Calculated properties

At the RPBE ΔSCF on r2SCAN+rVV10 geometries level, a Ge atom (in GeH3; bonded to 3 H, and to 3 Cu of the surface) of the adsorbed product of the step GeH4 → GeH3* + H* on clean Cu(111) (adsorption density 1.14 nm⁻²) (remark: not checked against measurements; a 3p hole stands in for the 3d one; the product may have lower forms) shows an EB(Ge 3d5/2) + Φ(adsorbate-free surface) − EB(Ge 3d5/2 of Ge bonded to 4 H in gas-phase GeH4) of -2.82 eV. At the all-electron r2SCAN ΔSCF on r2SCAN+rVV10 geometries level, a Ge atom (bonded to 4 Cl) of gaseous germanium tetrachloride (GeCl4) (isolated gas-phase molecule) shows a shift in Ge 3d5/2 core ionisation energy relative to germanium attached to 4 H in GeH4 gas of 2.58 eV.